When ordered InAs₀.₂Sb₀.₈ in R-3m is calculated with PET-OMAD-S (machine-learned potential) (remark: without LO-TO splitting), the top zone-centre optical mode is 117 cm^-1.

When Ba3SrAu4Sn4 in C2/m is calculated with PET-MAD-S 1.6 (machine-learned potential), the Debye characteristic temperature from elastic data is 182.0 K.

When SrTeH6 in C2/m is calculated with SevenNet-0 (machine-learned potential), the Debye characteristic temperature from elastic data is 276.0 K.

We ran r2SCAN+SOC on ordered Hf₀.₈₇₅Ti₀.₁₂₅C in P4/mmm and found that its density of states within about 0.4 eV of the Fermi energy is 0.125 states/eV per atom.

When a (0 0 1)-oriented surface of Na₂AgCl₃ in I4/mmm (film 8.3 angstroms in thickness) is calculated with HSE06, the E_vac − E_CBM is 2.28 eV.

When Pb substituting for In (site 2 of 2) in TlIn4I5 in C2/m (1 in 12) is calculated with r2SCAN, the cell parameter a is 8.534 angstrom, the cell length b is 4.682 angstrom, the unit-cell parameter c is 21.24 angstrom, the average of the 6 shortest interatomic distances from the doping site is 3.316 angstrom and the ΔV_atom/V_atom is -1.160 %.

We ran HSE03 on the (010) surface of Cu2CdGeS3Se in Cm (3.9 Å film) and found that its theoretical band-gap energy is 2.61 eV.

When Te-site P in CaGeTe₂ in R-3m (1/14 substitution) is calculated with MACE-MPA-0 (machine-learned potential), the substitution energy E_sub is 0.63 eV.

When Mo-site As in scheelite-type SrMoO₄ (1/4 substitution) is calculated with PBEsol+U, the total spin magnetic moment of the cell is 1 μ_B and the maximum spin magnetic moment on a single atom is 0.170 μ_B.

When a neutral interstitial Li atom in ordered Sn₀.₃₁₂₅Ge₀.₆₂₅Si₀.₀₆₂₅ in P3m1 (supercell of 48 atoms) is calculated with PBEsol, the max. displacement of host atoms is 0.600 angstrom.

We ran PBEsol on Al₆As₅Sb in P3m1 and found that its theoretical maximum gap around the Fermi energy is 0.484 eV and its theoretical energy gap between occupied and unoccupied states is 0.484 eV.

We ran PBEsol on a (1 0 0)-oriented surface of Cu₂InAlSe₄ in I-42m (film 5.7 angstroms in thickness) and found that its average nearest-neighbor distance is 2.376 angstrom, its film thickness (nucleus to nucleus) is 5.412 angstrom and its shortest interatomic distance d_min is 2.277 angstrom.

We ran HISS on MgScPt in Pnma and found that its density of states within about 0.4 eV of the Fermi energy is 0.421 states/eV per atom.

We ran r2SCAN on a (0 0 1)-oriented surface of AgInBi in Immm (film 17.6 angstroms in thickness) and found that its WF is 4.30 eV.

We ran PBEsol on a (10-10)-oriented surface of DyCuAl in P-62m (film 6.0 angstroms in thickness) (remark: doubtful) and found that its WF is 2.88 eV.

We ran TM on a sheet of SnPt2S2Se4 in C2/m (1 layer) and found that its IP is 5.99 eV.